Calculated properties

r2SCAN+rVV10 run on SnPtSe4 [C2/m] finished: b = 3.780 Å, unit-cell edge length c = 6.517 Å, ρ = 7.309 g/cc, average distance from each atom to its closest neighbor = 2.552 Å, conventional unit cell angle β = 100.8 deg
r2SCAN+SOC run on Au4RbFr3 [Pmmm, #47] finished: formation energy per atom = -0.25 eV per atom
PET-OMAD-S (machine-learned potential) run on Ga3InN2As2 [P3m1, #156] finished: bulk elastic modulus = 92 GPa
AM05 run on wolframite-type MoMgO4 finished: harmonic mean of the directional hole effective masses = 2.912 m_0